Computed values

r2SCAN+rVV10 run on MeNH2 adsorbed on hydroxylated monoclinic HfO2(-111), with 2.3 terminal OH and 2.3 bridging OH per nm², coverage 0.76 per nm², intact finished: d_min(N_ads-Hf_surf) = 2.35 Å, closest H···O hydrogen-bonding contact, adsorbate N-H as donor = 1.90 Å, largest Δd(N-H) on adsorption = 0.017 Å, largest Δd(C-N) on adsorption = 0.010 Å, largest Δd(C-H) on adsorption = -0.010 Å